At the PBEsol ΔSCF on r2SCAN+rVV10 geometries level, a surface Hf atom (bonded to 6 O, and to N of the adsorbate; 1.9 Å below the adsorbate-free surface's top heavy atom) beside intact adsorbed Hf(NMe2)4 on hydroxylated (-111) facet of m-HfO2 bearing 2.3 terminal and 2.3 bridging OH groups plus 2.3 adsorbed H2O per nm² (coverage 0.76 per nm²) (remark: its lab check passed, but had no case like this; at best metastable, as a reacted form is lower; a bond of the surface opens; less sure for a transition metal in a compound) shows a core-level Hf 4f7/2 binding-energy shift (relative to the substrate's own line) of 0.04 eV.